Computed values

Task: estimate the r²SCAN result for K3Ag2PbF9 (P-3m1).
Answer: electrons per atom (filled shells, K 3p) 6.0, band centre from the Fermi level (filled shells, K 3p) -13.06 eV, electrons per atom (filled shells, Ag 4d) 9.6, band centre from the Fermi level (filled shells, Ag 4d) -2.37 eV, electrons per atom (filled shells, Pb 6s) 1.4 and band centre from the Fermi level (filled shells, Pb 6s) -6.32 eV

Q: What does r²SCAN give for Ba3In8Sn3 (Immm)?
A: The electrons per atom (filled shells, Ba 5p) is 5.9, the band centre from the Fermi level (filled shells, Ba 5p) is -14.08 eV, the electrons per atom (filled shells, In 5s) is 1.2, the band centre from the Fermi level (filled shells, In 5s) is -5.50 eV, the electrons per atom (filled shells, In 5p) is 2.2 and the band centre from the Fermi level (filled shells, In 5p) is -2.86 eV.